DFT-PBEsol predicts that a neutral Va_Cl center in tetragonal americium oxychloride (AmOCl) [#129] (simulation box of 24 atoms) (remark: doubtful) has a density of states within about 0.4 eV of the Fermi level of 1.397 states/eV per atom and a spin polarisation near the Fermi level of 100 %.
DFT-r2SCAN predicts that the (11-20) surface of SrMgIrO6 [P312] (7.8 Å film) has a work function of 5.21 eV.
r2SCANh gives rhombohedral CrRbSe2 [#160] a largest spin moment on one atom of 3.190 μB.
DFT-HSE06 predicts that Sc substituting for Y in Y2LuAlO6 [R-3] (1 in 8) has a calculated widest gap near the Fermi level of 5.895 eV and a calculated gap between filled and empty levels of 5.895 eV.
DFT-HSE06 predicts that vanadium at the gallium position in rock salt gallium nitride (site fraction 1/16) (remark: doubtful: it includes the strain energy of another functional's geometry) has a substitution energy of -1.76 eV.
DFT-HSE06 predicts that orthorhombic Sn3Mg4 (0 0 1) [#71] (11.3 Å slab) has a work function of 3.42 eV.
MVS predicts that the (001) surface of LaIr4Ge6 [I-42m] (4.5 Å film) (remark: doubtful) has a work function of 5.00 eV.
WC gives CuBS2 [P21] (remark: doubtful: it includes the strain energy of another functional's geometry) a formation energy of -0.32 eV/atom.
DFT-PBEsol gives Rh3CuZn2 [Cmmm] an elastic Debye temperature of 369.4 K.
PBEsol+D3 predicts that the (001) surface of Al5Se8 [F-43m] (10.4 Å film) has a density of states within about 0.2 eV of the Fermi level of 0.290 states/eV per atom.
DFT-HSE06 gives monoclinic VSr2N3 (0 0 1) [#15] (12.2 Å slab) a mean distance to the nearest neighbour of 2.031 Å, a distance between the film's outermost nuclei of 10.92 Å and a shortest distance between two atoms of 1.694 Å.
DFT-HSE06 predicts that tetragonal V5Se4 (1 1 0) [#87] (19.5 Å slab) has a density of states within about 0.2 eV of the Fermi level of 0.429 states/eV per atom.
MS1 gives a neutral Mn_Ca center in a sheet of MnCa2Br6 (simulation box of 27 atoms) a net spin moment of the cell of 20 μB and a largest spin moment on one atom of 4.562 μB.
rev-vdW-DF2 predicts that monoclinic TiBrClI [#11] has an energy of mixing from TiBr2I and TiCl2I in the Cmcm structure of -1.587 meV/atom.
DFT-r2SCAN predicts that rhombohedral Ga5Mg6N [#167] has a formation energy of -0.26 eV/atom.
DFT-HSE06 gives orthorhombic CsCNSe (0 1 0) [#62] (15.9 Å slab) a calculated smallest direct gap of 4.722 eV.
DFT-HSE06 predicts that tetragonal Au2LaCa2 [#127] has a calculated band gap of 0.00 eV.
DFT-PBEsol gives a neutral Va_F center (next to 1 Cs and 5 Rb) in monoclinic ordered Cs0.2Rb0.8F [#12] (simulation box of 30 atoms) a calculated widest gap near the Fermi level of 4.613 eV and a calculated gap between filled and empty levels of 0.101 eV.
vdW-DF-cx predicts that a neutral Rh_Zn center (next to 12 Zn) in cubic Zn7Rh [#225] (32-atom host supercell, Rh-rich regime) (remark: doubtful: it includes the strain energy of another functional's geometry) has a formation energy of -1.45 eV.
HSE12 gives Ti substituting for Lu in LiLuC2O6 [R-3] (1 in 4) (remark: doubtful) a calculated widest gap near the Fermi level of 4.069 eV.
DFT-HSE06 gives the (100) surface of AgBiSF2 [Cmcm] (7.6 Å film) a mean distance to the nearest neighbour of 2.267 Å, a distance between the film's outermost nuclei of 6.763 Å and a shortest distance between two atoms of 2.167 Å.
DFT-PBEsol predicts that a neutral O vacancy in LiMnO2 [Fddd] (32-atom cell) has a net spin moment of the cell of 0.000 μB and a largest spin moment on one atom of 3.500 μB.
DFT-PBEsol predicts that monoclinic HgCu2SiS3Se (0 1 0) [#8] (15.5 Å slab) has a surface energy of 0.51 J/m2.
DFT-r2SCAN gives a neutral Va_F center (next to 4 Ba and 5 F) in hexagonal Ba7F12Cl2 [#174] (simulation box of 42 atoms) a net spin moment of the cell of 1 μB and a largest spin moment on one atom of 0.045 μB.